Computed values

We ran HSE06 hybrid DFT on Ti on Mg's site next to a vacancy of Mg in MgO (Fm-3m) (charge +1, spin 1/2, about Cs symmetry, nucleus: Mg with 6 O at 2.01 to 2.23 Å, 2.23 Å from the atom with the most spin) (remark: HSE06, which gave the structure, may spread the hole too far; the isotropic part lacks core polarization) and found that its ²⁵Mg isotropic hyperfine coupling constant is 5.60 MHz and its anisotropic ²⁵Mg hyperfine coupling constant b (A∥ = a + 2b) is -0.79 MHz.